* ordered AgCd1.5Hg0.5AlS4 [Pm, monoclinic]: LDA (remark: doubtful: it includes the strain energy of another functional's geometry) energy of mixing from AgCd2AlS4 and AgHg2AlS4 in the Ama2 structure 1.369 meV/atom